{"formula": "N replacing O in the TiN(001)/m-ZrO₂(010)/TiN(001) MIM stack", "case": "N = 9.2×10¹³ cm⁻², m-ZrO₂ site coordinated to 3 Zr, 9.8 Å from the electrode's outermost plane at interface 1", "xc": "HSE", "remark": "one site in one model", "defect charge state in electronic equilibrium with the electrode [e]": -1, "Bader electrons gained by the electrode from the defect": -0.38, "shortest interatomic distance from the N atom to a bonded neighbor, Zr [Å]": 1.99, "Bader effective charge of the N atom (negative = electrons gained) [e]": -1.64}
{"formula": "Al on Zr's site in a stack of orthorhombic Hf0.5Zr0.5O2 between W(001) electrodes with 6.0 more O per nm²", "case": "depth 8.1 Å in the orthorhombic Hf₀.₅Zr₀.₅O₂ film, measured from the electrode's outer plane at interface 1, site with 7 O nearest neighbors, 7.5×10¹³ cm⁻²", "xc": "HSE", "remark": "one site in one model", "defect charge state in electronic equilibrium with the electrode [e]": -1, "Bader electrons gained by the electrode from the defect": -0.37, "shortest interatomic distance from the Al atom to a bonded neighbor, O [Å]": 1.9, "Bader effective charge of the Al atom (negative = electrons gained) [e]": 2.59}
{"formula": "O vacancy in Mo(110)/m-HfO₂(010)/Mo(110) with Δn_O = +5.6 nm⁻²", "case": "N = 9.4×10¹³ cm⁻², m-HfO₂ site coordinated to 4 Hf, 9.5 Å from the electrode's outermost plane at interface 2", "xc": "LAK", "remark": "one site in one model", "defect charge state in electronic equilibrium with the electrode [e]": 0.00, "Bader electrons gained by the electrode from the defect": 0.01}
{"formula": "interstitial O in an amorphous Al₂O₃ stack with Mo(110) electrodes on both sides and 6.2 extra O per nm²", "case": "at interface 1, 6.2 Å from the electrode's outer plane, in amorphous Al₂O₃, 8.9×10¹³ per cm²", "xc": "HSE", "remark": "one site in one model", "defect charge state in electronic equilibrium with the electrode [e]": -2, "Bader electrons gained by the electrode from the defect": -0.89, "shortest interatomic distance from the O atom to a bonded neighbor, Al [Å]": 1.74, "Bader effective charge of the O atom (negative = electrons gained) [e]": -1.72}
{"formula": "an O vacancy in a stack of monoclinic HfO2(010) between TiN(001) electrodes with 3.7 more O per nm²", "case": "4.7 Å from the electrode's outer plane at interface 1, in the monoclinic HfO2, at a site bonded to 3 Hf, 9.4×10¹³ per cm²", "xc": "r²SCAN", "remark": "one site in one model; the charge is unsure", "defect charge state in electronic equilibrium with the electrode [e]": 2}
{"formula": "interstitial H in a stack of orthorhombic Hf0.5Zr0.5O2 between TiN(111) electrodes with 5.6 more O per nm²", "case": "8.1 Å from the electrode's outer plane at interface 1, in the orthorhombic Hf0.5Zr0.5O2, 6.3×10¹³ per cm²", "xc": "r²SCAN", "remark": "one site in one model; the oxide holds a little charge at the Fermi level", "defect charge state in electronic equilibrium with the electrode [e]": -1}
{"formula": "Al on Si's site in a stack of amorphous SiO2 between Mo(110) electrodes with 1.8 more O per nm²", "case": "6.6 Å from the electrode's outer plane at interface 1, in the amorphous SiO2, at a site bonded to 4 O, 8.9×10¹³ per cm²", "xc": "LAK", "remark": "one site in one model", "defect charge state in electronic equilibrium with the electrode [e]": -1, "Bader electrons gained by the electrode from the defect": -0.40, "Bader effective charge of the Al atom (negative = electrons gained) [e]": 2.61}
{"formula": "oxygen vacancy in TiN(001)/a-Ta₂O₅/TiN(001) stack (+5.2 O/nm²)", "case": "in a-Ta₂O₅, 8.6 Å from the outermost atomic plane of the electrode at interface 1, coordinated by 3 Ta, 8.6×10¹³ cm⁻²", "xc": "LAK", "remark": "one site in one model", "defect charge state in electronic equilibrium with the electrode [e]": 2, "Bader electrons gained by the electrode from the defect": 0.66}
{"formula": "O vacancy in amorphous Al₂O₃ stack with W(110) electrodes", "case": "in a-Al₂O₃, 8.4 Å from the outermost atomic plane of the electrode at interface 2, coordinated by 3 Al, 8.8×10¹³ cm⁻²", "xc": "r²SCAN", "remark": "one site in one model; another charge is nearly as low", "defect charge state in electronic equilibrium with the electrode [e]": 0.00, "shortest cross-vacancy Al-Al distance [Å]": 2.75}
{"formula": "oxygen vacancy in TaN(001)/a-SiO₂/TaN(001) stack (+4.0 O/nm²)", "case": "in a-SiO₂, 9.9 Å from the outermost atomic plane of the electrode at interface 2, coordinated by 2 Si, 8.0×10¹³ cm⁻²", "xc": "LAK", "remark": "one site in one model", "defect charge state in electronic equilibrium with the electrode [e]": 0.00, "Bader electrons gained by the electrode from the defect": 0.03}
{"formula": "an O vacancy in a stack of monoclinic HfO2(001) between TaC(001) electrodes", "case": "6.3 Å from the electrode's outer plane at interface 2, in the monoclinic HfO2, at a site bonded to 3 Hf, 7.5×10¹³ per cm²", "xc": "LAK", "remark": "one site in one model", "defect charge state in electronic equilibrium with the electrode [e]": 0.00, "Bader electrons gained by the electrode from the defect": 0.00}
{"formula": "F on O's site in a stack of amorphous HfO₂ between W(110) electrodes with 6.2 more O per nm²", "case": "in a-HfO₂, 9.5 Å from the outermost atomic plane of the electrode at interface 1, coordinated by 4 Hf, 8.8×10¹³ cm⁻²", "xc": "r²SCAN", "remark": "one site in one model; the charge is unsure", "defect charge state in electronic equilibrium with the electrode [e]": 1}